DFT results

Formula; Symmetry; System; Theory; Remark; Result
a-InGaZnO4 obtained at a quenching rate of 270 K ps⁻¹; -; O atom (bonded to 3 Ga at 1.85 to 2.02 Å), undefected host, quenched structure no. 4; HSE06 on r2SCAN geometries; "such values missed their lab check; a learned potential made the glass"; ¹⁷O quadrupolar coupling constant C_Q 4.70 MHz
amorphous SiO2 with 4.1 OH per 100 Å² of surface; -; "reaction O-H* + Ru(EtCp)2 → O-Ru(EtCp)* + EtCpH (Ru(EtCp)2 = bis(ethylcyclopentadienyl)ruthenium) at a full inhibitor layer of 1,2,4-triazole (bound by triazole + OH* → C2H2N3* + H2O; 3.4 per nm²), less one molecule per cell,, 1.45 nm² supercell, gas pressure 10 Pa"; transition-state theory on r2SCAN+rVV10; "not checked against measurements; one patch of a glass that a learned potential made; the slab has a lower form; with estimated vibrations"; "Arrhenius parameter Ea for the rate constant from the adsorbed state at 250 °C 2.18 eV; log10 A (s⁻¹), reaction from the adsorbed state, 250 °C 11.1; log10 of the rate constant from the adsorbed state in s⁻¹ at 250 °C -9.9; base-10 logarithm of the reverse rate coefficient in s⁻¹ at 250 °C 4.6; kB T² d ln k_des/dT for the gaseous product at 250 °C 1.17 eV; log10(A_des / s⁻¹) for the gaseous product at 250 °C 17.7"
amorphous HfO2 with 6.7 OH per 100 Å² of surface; -; "reaction O-H* + HfCp2Cl2 → O-Hf(C5H5)Cl2* + CpH (HfCp2Cl2 = dichlorobis(cyclopentadienyl)hafnium) at a full inhibitor layer of acetic acid (bound by AcOH + OH* → C2H3O2* + H2O; 6.7 per nm²), less one molecule per cell,, supercell area of 1.19 nm²"; optB88-vdW//r2SCAN+rVV10; "not checked against measurements; a surface atom is drawn up, over an unknown barrier; from a constrained structure, not a true saddle; one patch of a glass that a learned potential made; the true top may be higher"; "transition-state level, with the zero of energy at the separated reactants 0.50 eV; reaction barrier from the adsorbed state 1.47 eV; shift of the transition-state energy by the inhibitor, inhibited less uninhibited surface, each at its best site 1.24 eV"
added copper atom in borosilicate glass with B:Si = 4:15; -; EF at midgap; r2SCAN+rVV10 on r2SCAN geometries; "not checked against measurements; the glass is a bond-switching model"; preferred charge state 1 e
gas-phase dissociation B(NMe3) → B + NMe3; -; -; PBE0-D3(BJ)//ωB97X-D3(BJ); not checked against measurements; 0 K bond dissociation energy 1.08 eV
zinc-blende GaP; F-43m, cubic; Ga_i, charge 0, spin 1/2, about Cs symmetry, nucleus: P with 4 Ga at 2.36 to 2.38 Å, 3.45 Å from the atom with the most spin, mean of 2 alike; PBEsol on HSE06 geometries; "this charge is never the stable one; the state is in doubt; the isotropic part lacks core polarization; in a test radical the isotropic part was over 25% off the all-electron value"; "isotropic ³¹P hyperfine coupling constant 54.3 MHz; dipolar ³¹P hyperfine coupling T (A∥ = A_iso + 2T) 2.83 MHz"
an isolated pair of neutral S and Ba atoms; -; lowest electronic state found, head-on collision, by centre-of-mass energy; scalar-relativistic Hartree-Fock; not checked against measurements; "distance of closest approach at 1 eV 2.025 Å; distance of closest approach at 3 eV 1.927 Å; distance of closest approach at 10 eV 1.721 Å; distance of closest approach at 30 eV 1.461 Å; distance of closest approach at 100 eV 1.151 Å; distance of closest approach at 300 eV 0.853 Å"
Ce-doped polar orthorhombic Hf0.5Zr0.5O2 (Pca2₁) with Ce on 6.25% of cation sites; -; film orientation (001), biaxial strain -3%, one Hf15Zr15Ce2O64 SQS, switching path: uniform, via Pbcm, oxygen through the cation planes; r2SCAN+rVV10; -; "mean distance moved by the anions relative to the cations 0.700 Å; path-averaged dynamical charge of the anion -1.95 e"